* HfSiS (P4/nmm, tetragonal), keeping the HfSiSe lattice: r²SCAN+rVV10 (remark: without LO-TO splitting) highest zone-center phonon frequency 315 cm-1
* HfTaCSi (R3m, rhombohedral): PET-MAD-S 1.6 (machine-learned potential) shear modulus (Hill average) 77.52 GPa, Young's modulus (Hill average) 203.2 GPa, elastic constant C11 274.1 GPa, elastic constant C12 97.72 GPa, elastic constant C13 153.1 GPa, elastic constant C33 262.9 GPa
* Al$_{2}$AsP (P$\bar{4}$m2, tetragonal), -1.5% strain along [110], no Poisson relaxation: MACE-MPA-0 (machine-learned potential) energy relative to the unstrained cell 1.913 meV/atom, uniaxial stress, positive in tension -1.868 GPa
* zinc blende ZnS (F-43m): PBE0@PBE theoretical band gap 4.3 eV; vs observed: band gap = 3.6 eV (β, 0 K)
* WTeO6 (P4/mmm): r²SCAN+SOC volume 13 Å³/atom
* TaTe2 (P63/mmc): r²SCAN+D3(BJ) density of states within about 0.2 eV of the Fermi level 0.879 states/eV per atom
* TaNbO$_{5}$ (Pmc2$_{1}$, orthorhombic), (010) biaxial strain, ε = -1.2%: PBEsol volume 17 Å³/atom
* Ge$_{3}$Si (P$\bar{6}$m2, hexagonal), under uniaxial strain of +1.5% in the [0001] direction: Tersoff (force field) volume 22 Å³/atom
* HfZrO4 (P-4m2), +2.4% biaxial strain in the (001) plane, other dimensions held: LDA mean distance to the nearest neighbour 2.080 Å, shortest distance from Hf to its first shell of neighbours 2.077 Å, longest distance from Hf to its first shell of neighbours 2.376 Å
* LaRh$_{2}$B$_{2}$C (I4/mmm, tetragonal): SevenNet-l3i5 (machine-learned potential) volume 13 Å³/atom
* Ga$_{3}$AlP$_{2}$Sb$_{2}$ (P3m1, trigonal): PBEsol density of states within about 0.2 eV of the Fermi level 0.063 states/eV per atom
* SnZn2O3 (Cm): PBEsol mean electron effective mass 0.42 m_e